Simulation summary

Crystal & Method & Interface energy [J/m²] \\
\hline
Ti$_2$AlC–InAs(110) interface & r2SCAN meta-GGA & -0.189 \\
Bi on Ge(001) & r2SCAN meta-GGA & 0.487 \\
TiSi$_2$–InGaAs$_2$(110) interface & r2SCAN meta-GGA & 1.34 \\
WC on BAs(001) & r2SCAN meta-GGA & 2.76 \\
C$_{49}$-TiSi$_2$–BeTe(110) interface & r2SCAN meta-GGA & 0.858 \\
Gd–CdSe(0001) interface & r2SCAN meta-GGA & -3.01 \\
Gd–CdTe(001) interface & r2SCAN meta-GGA & -1.84 \\
Ga–Si(100) interface & r2SCAN meta-GGA & 0.928 \\
Hf3Si2 on CdSe(0001) & r2SCAN meta-GGA & 0.356 \\
CaSi–Cd$_2$SeTe(001) interface & r2SCAN meta-GGA & -0.944 \\
Y$_3$Si$_5$–CdSe(000$\bar{1}$) interface & r2SCAN meta-GGA & -1.31 \\
Pt$_2$Si–Si(111) interface & r2SCAN meta-GGA & 0.501 \\
Hf$_3$Si$_2$–ZnSe(110) interface & r2SCAN meta-GGA & 0.328 \\
NiGe–GaP(110) interface & r2SCAN meta-GGA & 1.17 \\
ScSi–Si(100) interface & r2SCAN meta-GGA & 1.07 \\
LaSi$_2$–SiGe(100) interface & r2SCAN meta-GGA & 0.755 \\
Be on InGaAs2(110) & r2SCAN meta-GGA & 1.55 \\
HfGe2 on Si(001) & r2SCAN meta-GGA & 0.675 \\
ScSi–ZnSe(001) interface & r2SCAN meta-GGA & -0.484 \\
Ba–BAs(110) interface & r2SCAN meta-GGA & -1.11 \\
Bi–InAs(100) interface & r2SCAN meta-GGA & 0.556 \\
LuSi–Si(110) interface & r2SCAN meta-GGA & 0.901 \\
NiSi$_2$–GaP(100) interface & r2SCAN meta-GGA & 0.370 \\
Mg–Ge(111) interface & r2SCAN meta-GGA & 0.147 \\
Pt–ZnS(110) interface & r2SCAN meta-GGA & 1.00 \\
Mg–InAs(110) interface & r2SCAN meta-GGA & -0.404 \\
Gd$_3$Si$_5$–InAs(110) interface & r2SCAN meta-GGA & -0.238 \\
Cu–GaP(100) interface & r2SCAN meta-GGA & 1.20 \\
Lu–In$_2$AsP(001) interface & r2SCAN meta-GGA & -2.71 \\
Ti–In$_2$AsP(001) interface & r2SCAN meta-GGA & -1.23 \\
Ru–Si(111) interface & r2SCAN meta-GGA & -0.343 \\
PdCoO$_2$–Si(111) interface & r2SCAN meta-GGA & -5.33 \\